At the r2SCAN level, Si_{Al} (8-fold site) in tetragonal Al4MoRu5 in P4/mmm, #123 (substituted fraction x = 1/16) shows a lattice parameter a of 2.983 Å, a c lattice constant of 15.17 Å, a mean dopant–neighbour distance over the 8 closest atoms of 2.541 Å and a relative variation of the volume per atom of -0.444 %.